Calculated properties

At the rev-vdW-DF2//r²SCAN+rVV10 level, the reaction HfCp(OMe)3 → Hf(OMe)3* + C5H5* (HfCp(OMe)3 = (cyclopentadienyl)trimethoxohafnium) on clean Mo(110) (lateral cell area: 1.12 nm²) (remark: r2SCAN+rVV10 missed its lab check on barriers; from a constrained structure, not a true saddle) shows an activation energy from the adsorbed state of 0.95 eV and a transition-state energy relative to the separated reactants of -1.95 eV.

At the HSE06-D3(BJ)//r²SCAN+rVV10 level, the reaction SiHCl* → Si* + HCl(g) (elimination from an adsorbed fragment; the group's Cl leaves with one of its own H atoms) bridging neighbouring atoms of two dimers in one row (Si and Si) on otherwise clean Si(001)-2×1 (2.36 nm² cell) (remark: not checked against measurements; a state with two lone dangling bonds may have a lower, spin-polarized form; the products lie above the transition state; the saddle covers only part of the step) shows an energy barrier of 1.16 eV and an effective energy barrier including the desorption step (largest climb from any state to any later state) of 2.11 eV.

According to r²SCAN+rVV10, the reaction O-H* + Si(nPr)(OMe)3 → O-Si(nPr)(OMe)2* + MeOH (first ligand exchange) on amorphous SiO2 with 4.1 OH groups per square nanometer (1.45 nm² slab cell) (remark: this method missed its lab check on barriers; one patch of a glass that a learned potential made) has an activation barrier relative to the adsorbed state of 1.41 eV, a transition-state energy relative to the separated reactants of -0.01 eV, an energy barrier of the reverse surface reaction, from adsorbed products of 1.41 eV and an effective energy barrier including the desorption step (largest climb from any state to any later state) of 1.41 eV.

At the HSE06-D3(BJ)//r²SCAN+rVV10 level, the reaction O-H* + MoO2Br2 → O-MoO2Br* + HBr on amorphous WO3 with 4.1 OH per nm² (a model of tungsten's native oxide) (1.46 nm² cell) (remark: r2SCAN+rVV10 missed its lab check on barriers; one patch of a glass that a learned potential made) shows an activation energy from the adsorbed state of 0.57 eV and a transition-state energy relative to the separated reactants of -0.16 eV.

At the r²SCAN+rVV10 level, the reaction [C4H10O3Si]H* + MoCl5 → [C4H10O3Si]MoCl4* + HCl at a full inhibitor layer of butyltrihydroxysilane (bound by Si(nBu)(OH)3 → SiC4H11O3* + ½ H2; 5.4 per nm²) on clean W(110) (lateral cell area: 1.48 nm²) (remark: not checked against measurements; from a constrained structure, not a true saddle; the adsorbed precursor is ionized, so this holds only at about one per cell) shows an activation energy from the adsorbed state of 2.34 eV.

According to rev-vdW-DF2//r²SCAN+rVV10, the etch step (*Ge)2(*SiH)Ge(OH) + H2O(g) → (*Ge)2Ge(OH)2 + *SiH2 (H2O breaking the Ge-Si dimer bond) on Si0.5Ge0.5(100)-(2×1), with one H on each dimer atom (1.22 nm² cell) (remark: r2SCAN+rVV10 missed its lab check on barriers; one random arrangement of the alloy) has an activation barrier relative to the adsorbed state of 1.32 eV, a transition-state energy relative to the separated reactants of 0.88 eV and a transition-state energy relative to the final state, ETS − EFS of 1.18 eV.

According to rev-vdW-DF2//r²SCAN+rVV10, the etch step (*N)2(*NH)SiF + H2O(g) → (*N)2SiF(OH)···*NH2 (H2O adding across the Si-N back bond (to *NH); biaxially strained by -2%) on β-Si3N4(0001) with 6.0 × 10¹⁴ NH2/cm² and 6.0 × 10¹⁴ NH/cm² (periodic slab with a lateral area of 1.44 nm²) (remark: r2SCAN+rVV10 missed its lab check on barriers) has an activation barrier relative to the adsorbed reactants of 1.73 eV, a transition-state energy relative to the separated reactants of 1.30 eV and a back-reaction barrier of 0.67 eV.

At the HSE06-D3(BJ)//r²SCAN+rVV10 level, the reaction Si2H6(g) → SiH3* + SiH3* (dissociative adsorption; SiH3 goes to the Sb atom and SiH3 to the Si atom) at the two atoms of one dimer (bare Si and bare Sb) on H/Si(001)-(2×1), H-covered everywhere but the reaction site (2.36 nm² slab cell) (remark: r2SCAN+rVV10 missed its lab check on barriers; other bonds change too; the surface rearranged as it relaxed) shows a barrier height with respect to the start of the path of 0.79 eV, a transition-state energy relative to the separated reactants of 0.38 eV, a reverse barrier height Eb,rev of 0.93 eV and an energetic span δE, max(Ej − Ei) with state j after state i of 0.79 eV.

According to HSE06-D3(BJ)//r²SCAN+rVV10, the reaction SiH4(g) + H* → SiH3* + H2(g) (exchange with a surface group; the molecule's Si atom gives one of its own H atoms to the leaving group, and takes the surface's) at a surface C atom at a step's edge on H-covered 4H-SiC(0001) with bilayer steps (2.62 nm² cell) (remark: not checked against measurements; a higher saddle may lie on the way; the saddle covers only a later part of the step) has an activation barrier relative to the adsorbed state of 3.31 eV, a transition-state energy relative to the separated reactants of 3.01 eV, an energy barrier of the reverse surface reaction, from adsorbed products of 2.82 eV and an effective energy barrier including the desorption step (largest climb from any state to any later state) of 3.31 eV.

At the HSE06-D3(BJ)//r²SCAN+rVV10 level, the ligand transfer O* + COF2 → O-COF* + F*, which hands F to a top Mo atom (originally bonded to 6 O) on bare alpha-MoO3(010) (lateral cell area of 1.29 nm²) (remark: not checked against measurements; the slab may be too thin) shows an activation barrier relative to the adsorbed state of 1.85 eV, a transition-state energy relative to the separated reactants of 1.65 eV, a transition-state energy relative to the final state, ETS − EFS of 1.21 eV and a highest overall barrier between any state and a later state on the energy profile of 1.85 eV.

According to rev-vdW-DF2//r²SCAN+rVV10, the reaction MoO2Cl2 → MoO2Cl* + Cl* (dissociative adsorption) on bare Ag(111) (1.15 nm² cell) (remark: r2SCAN+rVV10 missed its lab check on barriers; the saddle may be that of another motion) has a barrier height with respect to the start of the path of 0.10 eV, a transition-state energy relative to the separated reactants of -0.42 eV, a reverse barrier height Eb,rev of 0.07 eV and an energetic span δE, max(Ej − Ei) with state j after state i of 0.12 eV.

At the HSE06-D3(BJ)//r²SCAN+rVV10 level, the etch step (*Ge)3Ge(OH) + HF(g) → (*Ge)2GeF(OH) + *GeH (HF breaking the Ge-Ge back bond) on Ge(111), with one H on each top Ge atom (1.25 nm² cell) (remark: r2SCAN+rVV10 missed its lab check on barriers) shows an activation barrier relative to the adsorbed reactants of 2.34 eV and a back-reaction barrier of 1.34 eV.

According to HSE06-D3(BJ)//r²SCAN+rVV10, the reaction O-H* + (O)2Hf(NMe2)2* → (O)3Hf(NMe2)* + HNMe2 (later ligand exchange; following O-H* + Hf(NMe2)4 → O-Hf(NMe2)3* + HNMe2 and then O-H* + O-Hf(NMe2)3* → (O)2Hf(NMe2)2* + HNMe2; the grafted Hf is bonded to four O of the surface) on hydroxylated monoclinic HfO2(-111) with 2.3 terminal and 2.3 bridging OH/nm² (1.31 nm² slab cell) (remark: r2SCAN+rVV10 missed its lab check on barriers; may be largely strain) has a barrier height with respect to the start of the path of 0.74 eV, an energy barrier of the reverse surface reaction, from adsorbed products of 0.51 eV and an effective energy barrier including the desorption step (largest climb from any state to any later state) of 1.99 eV.